{"compound": "vanadium-doped 2H-MoTe2 (P63/mmc) at a doping concentration of 1.6×10²¹ cm⁻³ (12.5% of Mo sites)", "system": "layered bulk, neutral dopants in a periodic supercell, undoped r2SCAN+rVV10 lattice parameters, without SOC", "method": "HSE06 on r2SCAN+rVV10 geometries", "remark": "not checked against measurements; the valence band edge is ill-defined", "mean energy of the majority-spin V d level in the conduction band (above the valence band edge) [eV]": 1.38, "bottom of the majority-spin V d level in the conduction band (above the valence band edge) [eV]": 0.94, "top of the majority-spin V d level in the conduction band (above the valence band edge) [eV]": 1.70, "filling of the majority-spin V d level in the conduction band [%]": 0.0, "share on V of the majority-spin V d level in the conduction band [%]": 33}
{"compound": "3C polytype of SiC (F-43m) with vanadium substituting for 3.12% of the carbon at a dopant density of 1.5×10²¹ cm⁻³", "system": "neutral dopants in a periodic supercell, lattice constants fixed at the undoped r2SCAN values, 3m site symmetry, without SOC", "method": "TASK on r2SCAN geometries", "remark": "not checked against measurements; the valence band edge is ill-defined", "mean energy of the majority-spin V d level in the conduction band (above the valence band edge) [eV]": 4.30, "bottom of the majority-spin V d level in the conduction band (above the valence band edge) [eV]": 3.57, "top of the majority-spin V d level in the conduction band (above the valence band edge) [eV]": 4.81, "filling of the majority-spin V d level in the conduction band [%]": 0.0, "share on V of the majority-spin V d level in the conduction band [%]": 32}